wurtzite GaN in P63mc, Cd on Ga's site next to Fe on Ga's site, charge -1, spin 5/2, about Cs symmetry, nucleus: Ga with 4 N at 1.94 to 1.95 Å, 3.19 Å from the atom with the most spin, mean of 2 alike / PBEsol on HSE06 geometries (remark: the isotropic part lacks core polarization) / ⁶⁹Ga isotropic hyperfine coupling: 9.19 MHz / b(⁶⁹Ga) (axial hf term, A∥ = a + 2b): 1.11 MHz